Simulation summary

At the RPBE level, oxygen vacancy near the GeO2/Ge(001) interface (5.1 Å into the amorphous GeO2 from interface 2, total charge 0, reaction: Ge-Ge + a free H atom → Ge• + H-Ge, or a bridge of H) (remark: one path at one site in one model; the start was held apart, and is no minimum; may include a change elsewhere in the stack; not checked against measurements) shows an energy of the initial state relative to the neutral site alone and a free H atom of 0.15 eV.
At the HISS level, an O vacancy near the SiO2/strained-Si0.5Ge0.5(001) interface, strain set by Si (5.7 Å into the amorphous SiO2 from interface 1, total charge 0, reaction: Si-Si + a free H atom → Si• + H-Si, or a bridge of H) (remark: one path at one site in one model; not checked against measurements) shows an energy of the initial state relative to the neutral site alone and a free H atom of 0.02 eV, an energy of the transition state relative to the neutral site alone and a free H atom of 0.07 eV and an energy of the final state relative to the neutral site alone and a free H atom of -2.03 eV.